| compound | space group | case | theory | remark | result | measured |
|---|---|---|---|---|---|---|
| Ni (nickel) | - | - | DFT-PBE | - | density of states within about 0.2 eV of the Fermi level 1.694 states/eV per atom; mean Fermi velocity 2.796 10⁵ m/s; spin polarisation near the Fermi level -79.91 %; shear modulus (Hill average) 94.54 GPa; Young's modulus (Hill average) 244.3 GPa; elastic constant C11 274.9 GPa | shear modulus 76 GPa (electroformed), Young's modulus 205 GPa (fcc, polycrystal), C11 250.8 GPa (fcc, single crystal, 300 K) |
| Y2InN3 | Immm | - | DFT-HSE06 | - | theoretical smallest direct gap 2.591 eV | - |
| Ge2SSe | - | sheet | WC | - | ionization energy 4.24 eV | - |
| Ca2CdGe | Fmmm | +2% uniaxial strain along [001] | DFT-PBE | - | lattice constant a 7.895 Å; lattice constant b 10.17 Å; lattice constant c 10.40 Å; density 4.220 g/cm³; mean distance to the nearest neighbour 3.191 Å; longest distance from Ge to its first shell of neighbours 3.327 Å | - |
| Cd2SeSO8 | Amm2 | - | GLLB-SC | - | hole mass (harmonic mean over directions) 2.186 m_e | - |
| SnZnTiTe4 | R3m | - | rVV10 | - | density of states within about 0.2 eV of the Fermi level 0.416 states/eV per atom; spin polarisation near the Fermi level 54.10 %; largest spin moment on one atom 0.289 μB | - |
| Zr3Ti3In2C2 | P-4m2 | +1.5% biaxial strain in the (001) plane | DFT-PBE | - | strain normal to the (001) plane -0.755 % | - |
| AgIn | P-6m2 | +2% uniaxial strain along [11-20], other dimensions held | DFT-PBEsol | - | density of states within about 0.2 eV of the Fermi level 0.298 states/eV per atom; energy relative to the unstrained cell 2.227 meV/atom; uniaxial stress, positive in tension 1.706 GPa | - |
| Nb2Se2STe | - | sheet, +1% uniaxial strain in its plane, at right angles to a shortest lattice vector | DFT-PBEsol | doubtful | work function 5.31 eV | - |
| In2GaAlAs4 | P3m1 | - | DFT-PBE | - | bulk modulus 55 GPa | - |
| V3Re | P4/mmm | - | rSCAN | - | theoretical band gap 0.00 eV | V3Re (A15, Pm-3n): band gap 0 eV (a metal, no gap) |
| AlBN2 | Amm2 | at 2 GPa | rev-vdW-DF2 | - | volume 10.2 Å³ per atom | - |